elementary step NH(ads) + O(ads) → OH(ads) + N(ads) on Mo(321) by harmonic transition-state theory on r²SCAN+rVV10//rev-vdW-DF2 (remark: the same calculation in rev-vdW-DF2 missed its lab check on barriers) → log10 of the forward rate coefficient in s⁻¹ per surface site at 200 °C, for unit coverages of the reactants 3.4, log10 of the forward rate coefficient in s⁻¹ per surface site at 300 °C, for unit coverages of the reactants 5.0, log10 of the forward rate coefficient in s⁻¹ per surface site at 400 °C, for unit coverages of the reactants 6.2, log10 of the backward rate constant in site⁻¹ s⁻¹ at 300 °C and unit coverages 9.5
OH-terminated α-Al₂O₃(0001) with 15.3 bridging OH nm⁻², band of the O-H stretch of OH bonded to two Al (the higher in wavenumber of 2 such; 2 modes per cell) at the reacting site before the step O-H* + O-HfCl3* → (O)2HfCl2* + HCl (earlier: HfCl4 binds at O-H and loses Cl as HCl), cell area 1.4 nm² by GGA-PBEsol (remark: not checked against measurements; rough, from few k-points) → IIR per cell (in-plane, x + y) 8.2 km/mol
the reaction CH3N(CH2)CH3* → N(CH3)2* + CH2* on Al-terminated γ-TiAl(110) by optB88-vdW//rev-vdW-DF2 (remark: the same calculation in rev-vdW-DF2 missed its lab check) → energy barrier for the surface reaction from the adsorbed initial state 0.83 eV
GaN (P6₃mc, No. 186), WZ structure, constant hydrostatic P = 4 GPa, (0001)[11̄00] shear loading, other σij relaxed, stress and strain referenced to the unsheared crystal at P by RPBE (remark: not checked against measurements) → ideal shear strength (first maximum of the true stress) 18.6 GPa, engineering shear strain at peak shear stress 31.5 %
reaction Ni(iPr-amd)* → Ni(CH3CH(CH3)NC(CH3)NC(CH3)CH3)* + H* on Ni-terminated δ-Ni2Si(100) (axes b < a < c), iPr-amd: N,N'-diisopropylacetamidinate by optB88-vdW//rev-vdW-DF2 (remark: this method puts whole depositions too far uphill) → reaction energy E_rxn, non-interacting separate adsorbates 0.21 eV
*CH₃CH(CH₃)OH → *CH₃CH(CH₃)O + *H over Cu(111) by RPBE//rev-vdW-DF2 (remark: not checked against measurements) → reaction energy E_rxn, non-interacting separate adsorbates 0.24 eV
gas-phase oxidative addition WCp2 + CH3OH → WH(CH3O)Cp2 by ωB97X-D3(BJ) → entropy of reaction at 298 K and 1 bar -196.9 J/(mol K), zero-point vibrational energy contribution to the heat of reaction 6.1 kJ mol⁻¹
amorphous In-Ga-Zn oxide (In:Ga:Zn = 2:1:1), O atom (bonded to 1 In, 2 Ga and 1 Zn; 2.55 Å from the defect) at an O vacancy holding two H (charge +2; as one H on metal and a hydroxyl; the missing O was bonded to 2 Ga and 1 Zn; nearest metals Ga at 1.8 Å, Ga at 1.9 Å, Zn at 2.1 Å, Ga at 2.5 Å and Ga at 3.7 Å) by LAK on r²SCAN geometries (remark: such values missed their lab check; a learned potential made the glass; the sign means little, as η is near 1) → ¹⁷O C_Q 3.59 MHz